Simulation summary

Formula	Space group	Functional	Result
CoNiSb₄	P2/m, #10	r²SCAN	antimony 5p occupation number per atom 3.3; barycentre of the filled part of the Sb 5p band referenced to the Fermi energy -3.25 eV
YNi3P2	C2/m	r²SCAN	bare Drude plasma energy 2.27 eV; lowest principal unscreened plasma frequency 1.88 eV; lowest plasmon excitation energy 18.97 eV; solar absorptance of an opaque sample 48 %; light transmittance τv of a 10 nm layer 31 %; width of the hyperbolic region 0.00 eV
CeTiO₃Cl	C2/m, #12	r2SCAN+U	main component Vzz of the EFG tensor at Ti 5.38 ×10²¹ V/m²; Ti-site field-gradient asymmetry parameter 0.23; magnitude of the Ti quadrupole coupling constant 32.2 MHz; highest ν_NQR(Ti) 6.85 MHz; main component Vzz of the EFG tensor at Cl 1.36 ×10²¹ V/m²; Cl-site field-gradient asymmetry parameter 0.84
TiTaNb₄	C2/m, #12	r²SCAN	modulus of elasticity in shear 27.3 GPa; elastic modulus 77.5 GPa; transverse contraction ratio 0.42; density 9.31 g cm⁻³; bulk modulus of elasticity 166 GPa; universal elastic anisotropy index 2.1
double perovskite Sr₂CrTaO₆	-	r2SCAN+U shifted to the HSE06 gap	direct optical absorption onset E_onset at 10 μm⁻¹ 4.98 eV; direct absorption coefficient at 589 nm 0.00 per μm; ideal PCE at 0.5 μm absorber thickness (direct transitions only) 0.0 %
Sr₄Ti₃Nb₂O₁₅	R3̄m, #166	r²SCAN	main component Vzz of the EFG tensor at Nb -2.53 ×10²¹ V/m²; Nb-site field-gradient asymmetry parameter 0.00; magnitude of the Nb quadrupole coupling constant 19.5 MHz; highest ν_NQR(Nb) 3.26 MHz
Tb₂CuGe₄O₁₂	P1̄, #2	r2SCAN+U	ΔEf -2.38 eV per atom
Y₃Mg₃Pt₂Au	P6̄2m, #189	r²SCAN	width of the hyperbolic region 0.00 eV; interband ε2 averaged over 800–2500 nm 39
CaSc₃Pt₈	R3m, #160	r²SCAN	imaginary part of the dielectric constant due to interband transitions at 0.5 eV 83; imaginary part of the dielectric constant due to interband transitions at 0.75 eV 33; imaginary part of the dielectric constant due to interband transitions at 1 eV 36; imaginary part of the dielectric constant due to interband transitions at 1.25 eV 35; imaginary part of the dielectric constant due to interband transitions at 1.5 eV 33; imaginary part of the dielectric constant due to interband transitions at 2 eV 32
Li3CrU3S8	R-3m	r²SCAN	saturation magnetisation μ_0M_s 0.40 T; spin polarization at EF 100 %
SrLaMg₄	F4̄3m, #216	r²SCAN	main component Vzz of the EFG tensor at Sr 0.00 ×10²¹ V/m²; main component Vzz of the EFG tensor at La 0.00 ×10²¹ V/m²; main component Vzz of the EFG tensor at Mg 0.44 ×10²¹ V/m²; Mg-site field-gradient asymmetry parameter 0.00; magnitude of the Mg quadrupole coupling constant 2.10 MHz; highest ν_NQR(Mg) 0.631 MHz
TaMo₇	Cmmm, #65	r²SCAN	N(EF) with SOC 0.48 per eV per atom
FeTa₂Se₅	Cmcm, #63	r2SCAN+rVV10	C44 7.0 GPa; C55 44.8 GPa; C66 8.6 GPa
RaYbAgSe₃	Cmcm, #63	r2SCAN+rVV10	shortest Ag–Se distance 2.60 angstrom; shortest Yb–Se distance 2.86 angstrom; shortest Ra–Se distance 3.33 angstrom
Y₄Pd₃	R3̄m, #166	r²SCAN	Drude plasma frequency 4.05 eV; rms Fermi velocity ⟨v_F²⟩^(1/2) 4.77 ×10⁵ m/s; ρ0λ product 14.8 ×10⁻¹⁶ Ω m²; minimum plasma energy ħω_p 3.93 eV; largest principal plasma frequency 4.11 eV; best-axis ρλ 14.5 ×10⁻¹⁶ Ω m²
TlHgPS₄	P2₁/m, #11	r2SCAN+rVV10	average volume of thallium atoms by Bader partitioning 30.5 Å³; average volume of mercury atoms by Bader partitioning 21.3 Å³; average volume of phosphorus atoms by Bader partitioning 9.8 Å³; average volume of sulfur atoms by Bader partitioning 27.0 Å³
Pd₂PtAl₂	Cmc2₁, #36	r²SCAN	ΔEf -0.87 eV per atom
NaCaYH₆	P6̄, #174	r²SCAN	∂Eg/∂p 12.8 meV/GPa; computed hydrostatic deformation potential of the gap (dE_g/dlnV) -0.62 eV; computed change in the smallest direct energy gap per unit volumetric strain -0.51 eV; bulk modulus of elasticity 48.6 GPa
YFeNi4	P-6m2	r²SCAN	width of the hyperbolic region 0.00 eV; interband ε2 averaged over 800–2500 nm 51
ScMnGe₂	Pbam, #55	r²SCAN	shortest Ge–Ge distance 2.46 angstrom; shortest Mn–Ge distance 2.48 angstrom; shortest Sc–Ge distance 2.75 angstrom
TiTaAu	P4/nmm, #129	r²SCAN	D(EF) 0.85 per eV per atom
TaV₂Co₅	I4/mmm, #139	r²SCAN	T_Curie 400 K; magnetic transition temperature from mean-field theory (MFT) 538 K; Weiss temperature θW 528 K; width of the magnon spectrum 360 meV
RbBiSnS₃	P2₁/m, #11	r2SCAN+rVV10	electron band mass 0.42 m₀
LiLaOS	P4/nmm, #129	HSE06	computed direct band gap 4.17 eV; bandgap calculated with spin–orbit coupling (SOC) 4.12 eV